{"formula": "H2ZnSO5", "sg": "C2/c", "case": "neutral Zn-on-S antisite, 36-atom cell, from the pure elements", "xc": "DFT-r2SCAN", "defect formation energy [eV]": 9.03}
{"formula": "NbZr5C6", "sg": "C2/m, no. 12", "case": "neutral B interstitial defect (B_{i}), 36-atom cell, μ_i = μ_i(pure element)", "xc": "PET-OMat-S (machine-learned potential)", "defect formation energy [eV]": 2.08}
{"formula": "SrCaGa4O8", "sg": "Imm2", "case": "neutral O interstitial, 28-atom cell, from the pure elements", "xc": "DFT-r2SCAN", "defect formation energy [eV]": 1.23}
{"formula": "Ni6In2N", "sg": "Fm-3m", "case": "neutral Ni vacancy, 36-atom cell, from the pure elements", "xc": "DFT-PBEsol", "defect formation energy [eV]": 0.76}
{"formula": "Zn5CdO6", "sg": "Cm, no. 8", "case": "neutral vacant O site (VO) (site 6 of 6), 24-atom cell, μ_i = μ_i(pure element)", "xc": "MACE-MPA-0 (machine-learned potential)", "defect formation energy [eV]": 4.43}
{"formula": "SnGe6Si9", "sg": "Pm, no. 6", "case": "neutral Li interstitial defect (Li_{i}), 32-atom cell, μ_i = μ_i(pure element)", "xc": "DFT-HSE06", "remark": "doubtful: it includes the strain energy of another functional's geometry", "defect formation energy [eV]": 0.36}
{"formula": "AlAu3Y4", "sg": "Pmm2, no. 25", "case": "neutral vacant Al site (VAl), 32-atom cell, μ_i = μ_i(pure element)", "xc": "DFT-r2SCAN", "defect formation energy [eV]": 1.31}
{"formula": "Ga2InTi5", "sg": "I4/mcm, no. 140", "case": "neutral antisite In on the Ti sublattice (InTi) (11-fold site), 32-atom cell, μ_i = μ_i(pure element)", "xc": "r²SCAN+D3(BJ)-ATM", "defect formation energy [eV]": 0.46}